Calculated properties

- Sn$_3$Na$_2$O$_7$ in #62: r²SCAN ρ$_{calc}$ 5.59 g/cm^3, ΔE vs. competing phases 43 meV/atom, cohesive energy E$_c$ 4.51 eV atom⁻¹
- MnSi$_8$As$_7$S$_8$ in #1: r2SCAN+rVV10 calculated band-gap energy 0.26 eV
- HfMnF$_6$ in #225: r2SCAN+U ρ$_{calc}$ 4.15 g/cm^3, ΔE vs. competing phases 0 meV/atom [measured: density 4.25 g/cm³ (X-ray density, X-ray powder diffraction)]
- Ba6SnSbN2 in P-6m2, (21-30) surface: r²SCAN E$_{surf}$ 0.50 J/m^2
- Zr$_3$YN$_4$ in #12, (31$\bar{1}$) face: r²SCAN E$_{surf}$ 1.47 J/m^2
- AlScY in #194, (10$\bar{1}$3) face: r²SCAN E$_{surf}$ 1.27 J/m^2
- PdLiSi in #194: r²SCAN total magnetic moment per atom 0.00 μB per atom
- AlCu$_2$Ca in #166, (0001) face: r²SCAN work function 2.61 eV